interstitial O2 in low-density a-InGaZnO4 (4.75 g/cm³) (charge -1, as a superoxide ion, with O bonded to Zn at 2.00 Å, and O bonded to Zn at 2.05 Å) was studied in r²SCAN (remark: a learned potential made the glass; in a larger cell the conduction band may take its electrons), where its r(O–O) equals 1.324 angstrom, its maximum harmonic wavenumber ν̃_max of the defect atoms, host held fixed equals 1202 cm-1 and its Bader charge averaged over those O atoms equals -0.37 e. Within ωB97M-V//ωB97X-D3(BJ), gaseous cod (name: 1,5-cyclooctadiene) is found to have a C(2p) character of the hole left by vertical ionisation of 89 %, a H(1s) character of the hole left by vertical ionisation of 9 % and an RMS radius of the vertically ionized orbital of 1.7 angstrom. Within ωB97X-D3(BJ), gaseous Sb(iPr)Cl2⁺ (doublet, cation of: dichloro(isopropyl)antimony) is found to have an E_ZPE of 2.587 eV. Within r²SCAN, an In atom (bonded to 6 O; 3.97 Å from the defect) at an O vacancy holding one H (charge -1; as H on metal; the missing O was bonded to 1 In and 2 Ga; nearest metals Zn at 1.7 Å, In at 1.8 Å, In at 2.3 Å, In at 2.4 Å and Ga at 3.5 Å) in In-Ga-Zn oxide (amorphous, 4:1:1 metal atomic ratio) (remark: such values missed their lab check, which had only other elements; a learned potential made the glass; metals trap two of the electrons, and in HSE06 such forms are almost never as stable as charge +1) is found to have a ¹¹⁵In C_Q of -179 MHz and an asymmetry parameter η of the electric field gradient tensor of 0.88. Within ωB97M-V/SMD//B3LYP-D4, the oxidation of the Ge–Si linkage in the SiGe model compound Ge(SiH3)2(OH)–SiH3 with AcOOH in H2O (3 extra explicit H2O, [etchant] = 1 M, multistep oxidation pathway) (remark: this method missed its lab check; the vibrations don't confirm a saddle) is found to have an electronic energy ΔE of the first TS (formation of the silicon-oxygen bond) with the isolated reactants as zero of 9.3 kJ/mol. Within LC-ωPBE, a Si dangling bond (three O back bonds) near the interface of SiO2 with the polar faces of 4H-SiC (4.6 Å into the amorphous SiO2 from interface 1, the Si face, (0001), of 4H-SiC against SiO2, total charge 0, reaction: Si• + H2O → Si-OH + H) (remark: one path at one site in one model; a higher saddle may be missing; not checked against measurements) is found to have a forward activation energy of 1.09 eV and a reverse barrier of 1.64 eV. the gas-phase reaction [ZnCl(OH)]2 → 2 ZnCl(OH) was studied in a collision-limit estimate on CCSD(T)//PBE0-D3(BJ) (remark: not checked against measurements), where its log10 of an upper bound on the high-pressure rate constant in s⁻¹ at 200 °C equals -2.5, its log10 of an upper bound on the high-pressure rate constant in s⁻¹ at 300 °C equals 1.1 and its log10 of an upper bound on the high-pressure rate constant in s⁻¹ at 400 °C equals 3.7. Within ωB97M-V//ωB97X-D3(BJ), gaseous PtCl2⁺ (quartet, cation of: platinum dichloride) is found to have a ΔE_elec (doublet − quartet) of 0.15 eV. Within LDA, polar orthorhombic (Pca21) HfO2 with Sr on 3.12% of the cation sites and compensating vacancies on 1.56% of the O sites ((001) film at -3% biaxial strain, one quasi-random Hf31SrO63 cell, lowest unconstrained path found for polarization reversal in 32 formula units) (remark: not checked against measurements; the path passes a structure below both polar states) is found to have a ferroelectric switching energy barrier of 32.2 meV per formula unit. Within transition-state theory on ωB97M(2)//PBE0-D3(BJ), the gas-phase reaction BiH2(NMe2) → BiH3 + MeN=CH2 (remark: not checked against measurements) is found to have a log10 k∞ (s⁻¹) at 200 °C of -16.8, a log10 k∞ (s⁻¹) at 300 °C of -11.5 and a log10 k∞ (s⁻¹) at 400 °C of -7.8. an isolated neutral Si–Pb atom pair (unrestricted formalism, lowest electronic state obtained) was studied in scalar-relativistic r²SCAN, where its number of spin-up minus spin-down electrons with the atoms 1.2 Å apart equals 0.00, its number of spin-up minus spin-down electrons with the atoms 1.3 Å apart equals 0.00, its number of spin-up minus spin-down electrons with the atoms 1.4 Å apart equals 0.00, its number of spin-up minus spin-down electrons with the atoms 1.5 Å apart equals 0.00, its number of spin-up minus spin-down electrons with the atoms 1.6 Å apart equals 0.00 and its number of spin-up minus spin-down electrons with the atoms 1.8 Å apart equals 0.00. Within r²SCAN+rVV10, SF4 on unpassivated CoSi2(111), Si-Co-Si trilayer-terminated (adsorbed without dissociation, 0.91/nm²) (remark: at best metastable, as a reacted form is lower in r2SCAN+rVV10) is found to have a deformation energy of the substrate of 0.00 eV, an adsorbate distortion energy of 0.00 eV, a ΔE_int of the deformed adsorbate and slab of -0.29 eV, a non-local van der Waals contribution to the adsorption energy of -0.19 eV, an adsorption-induced change in zero-point energy of 0.00 eV and a highest adsorbate harmonic frequency of 837 cm-1. The etch step (*Si)SiCl3 + H(g) → *Si• + SiHCl3(g) (H• breaking the last Si-Si back bond; once the site has reacted with 2 Cl2) on Si0.5Ge0.5(100) (2×1) reconstruction with one Cl on each atom of the dimers (in-plane supercell area: 1.22 nm2) was studied in HSE06-D3(BJ)//r²SCAN+rVV10 with a ωB97M-V cluster correction (remark: not checked against measurements; includes the strain of a crowded layer; one random arrangement of the alloy), where its adsorption energy before reaction (negative if bound) equals 0.01 eV. Ag adatom on freestanding perfect graphene, biaxially stretched by 2% (adatom at its adsorption site, supercell with 72 sheet atoms) was studied in r²SCAN+rVV10, where its work function of the face carrying the atom equals 4.41 eV. Within DD-r²SCAN, Pt on Hf's site in HfZrO4 (space group Pc) (net spin 1 μB at charge -1 and 0 μB at charge -2, in a metastable form at charge -1) (remark: such values missed their lab check) is found to have a reorganization energy in charge state -1, from the optimized geometry of charge state -2 of 1.10 eV, a Huang–Rhys factor in charge state -1, starting from the geometry of charge state -2 of 30, a ħΩ (charge -1, -1/-2 configuration coordinate) of 31 meV, a reorganization energy in charge state -2, from the optimized geometry of charge state -1 of 1.33 eV, a Huang–Rhys factor in charge state -2, starting from the geometry of charge state -1 of 37 and a ħΩ (charge -2, -1/-2 configuration coordinate) of 31 meV. MoO2Cl2 adsorbed on a full inhibitor layer of butanethiol (bound by BuSH + OH* → C4H9S* + H2O; 3.0 per nm²), less one molecule per cell, on hydroxylated m-ZrO2(-111) with 4.5 bridging OH/nm² (1.33 nm² periodic slab model) was studied in HSE06-D3(BJ)//r²SCAN+rVV10 (remark: not checked against measurements), where its E_ads of the molecule (negative = bound) equals -2.61 eV. the gas-phase reaction ZrEt(OMe)3 → Zr(OMe)3 + Et was studied in a collision-limit estimate on r²SCAN-D4//PBE0-D3(BJ) (remark: not checked against measurements), where its log10 of an upper bound on the high-pressure rate constant in s⁻¹ at 200 °C equals -7.7, its log10 of an upper bound on the high-pressure rate constant in s⁻¹ at 300 °C equals -2.8 and its log10 of an upper bound on the high-pressure rate constant in s⁻¹ at 400 °C equals 0.6. Technetium at the gallium position in β-gallium oxide (space group C2/m) (ground-state configuration in each charge state) was studied in r²SCAN (remark: not checked against measurements), where its relaxation volume for q = +1, EF at the VBM equals 3.8 Å^3 and its relaxation volume of the defect with charge +1, electron chemical potential at the CBM equals 11.0 Å^3. Germanium at the silicon position complexed with oxygen at the nitrogen position in β-silicon nitride (space group P6_3/m) (charge 0, spin 1/2, on the N site with 3 Si at a mean 1.73 Å, about Cs symmetry, nucleus: Si with 4 N at 1.71 to 1.76 Å, 2.78 Å from the atom with the most spin, mean of 2 alike) was studied in r²SCAN on HSE06 geometries (remark: this charge is never the stable one; the isotropic part lacks core polarization), where its isotropic hyperfine interaction with the ²⁹Si nucleus equals -0.87 MHz and its b(²⁹Si) (A∥ = a + 2b) equals -1.15 MHz. In-doped 4H-SiC (P6₃mc, 1.0×10²¹ cm⁻³, 2.08% of Si sites substituted) (uncharged dopants in a regular array, each on a hexagonal site next to 4 carbon atoms, r2SCAN lattice as before doping, 3m symmetry at the dopant, SOC ignored) was studied in TASK on r²SCAN geometries (remark: the same calculation in HSE06 missed its lab check; another form is close in energy, and other methods may prefer it), where its theoretical doping-induced band gap change between the host-like band edges equals -0.041 eV. Randomly distributed W_Ta substitutional defects in Ta2N (ditantalum nitride) (space group P-3m1) (c = 12.1/100 per lattice site, or 18% relative to Ta sites only) was studied in r²SCAN on PBEsol geometries (remark: a cell changed shape, which a film might not allow), where its approximate Ta share of the projected DOS at the Fermi level equals 74 %, its approximate N share of the projected DOS at the Fermi level equals 7 % and its approximate W share of the projected DOS at the Fermi level equals 19 %. Within HSE06 on r²SCAN+rVV10 geometries, N dopant on the O site at the 180° (010) domain wall in orthorhombic Pca2_1 Hf0.5Zr0.5O2 (with the tetragonal pattern reversed and the polar layers in register, which is locally Pbca, cations ordered in planes that alternate along c, at +1% biaxial strain across the polar axis, charge -1, defect at (0.25, 0.25, 0.25) of the non-polar parent's cell, 4-fold O site, one defect per 53 Å² of wall) (remark: not checked against measurements; uncorrected for its images' field, which can attract the wall) is found to have a defect–wall interaction energy, with attraction counted as positive of 0.046 eV and a defect energy offset between the two domains, magnitude of 0.006 eV. Within rev-vdW-DF2, PF2O adsorbed on Pt(111) is found to have a q_Bader(ads) of -0.09 e, a ΔΦ upon adsorption (1 adsorbate per 1.29 nm²) of 0.13 eV and a largest harmonic frequency of the adsorbed species of 1016 cm-1. Within r²SCAN with HSE06 band edges, As on Al's site in YAG (Y3Al5O12) (space group Ia-3d) (on the 16a site with 6 O neighbours at a mean 1.92 Å) (remark: such peaks were too low in GaN) is found to have an emission peak energy for radiative hole capture in charge state 0 of 1.87 eV.